Calculated properties

PBE run on trigonal YScInN3 in P3m1, #156, [11-20], [1-100] shear strain component = +1.5% finished: strain energy = 1.038 meV atom⁻¹, shear stress = 1.690 GPa